Compound; Symmetry; System; Theory; Remark; Result
trigonal RuNa₂F₆; No. 162; point defect V_{Na}[0], 27-atom cell; DFT (r2SCAN); -; "electronic density of states near the Fermi level (within about 0.4 eV) 0.201 states/eV per atom; spin polarization ratio near the Fermi energy -100 %; cell spin magnetic moment 7 μB; highest spin magnetic moment among all atomic sites 1.494 μB"
orthorhombic Al₁₃Mg₃; No. 38; point defect Cd_{Mg} (next to 10 Al and 2 Mg), 1 in 6; DFT (r2SCAN); -; electronic density of states near the Fermi level (within about 0.4 eV) 0.324 states/eV per atom
cubic SnYBa₂O₆; No. 225; point defect F_{O}, 1 in 18; HSE03; -; electronic density of states near the Fermi level (within about 0.4 eV) 0.591 states/eV per atom
triclinic Zr₅N₂; No. 2; point defect Ti_{Zr} (site 2 of 3), 1 in 20; hybrid DFT (HSE06); -; electronic density of states near the Fermi level (within about 0.4 eV) 0.452 states/eV per atom
orthorhombic In₃Hf₅; No. 65; point defect Bᵢ[0], 32-atom cell; DFT-PBEsol; -; electronic density of states near the Fermi level (within about 0.4 eV) 0.757 states/eV per atom
hexagonal GaAuTi₄C₂; No. 187; point defect V_{Ti}[0] (site 2 of 2), 32-atom cell; DFT (LDA); doubtful: the average over energy may be far from the value at the Fermi level itself, and can even change the other way; electronic density of states near the Fermi level (within about 0.4 eV) 0.599 states/eV per atom
tetragonal MgPt₂La₂; No. 127; -; DFT (LDA); -; "electronic density of states near the Fermi level (within about 0.4 eV) 0.691 states/eV per atom; VRH shear modulus G 29.56 GPa; E_VRH 79.86 GPa; elastic stiffness constant C11 109.5 GPa; elastic stiffness constant C12 70.19 GPa; elastic stiffness constant C13 79.02 GPa"
tetragonal AlZnCuPd; No. 99; point defect Al_{Pd}[0], 32-atom cell; optB88-vdW; -; electronic density of states near the Fermi level (within about 0.4 eV) 0.264 states/eV per atom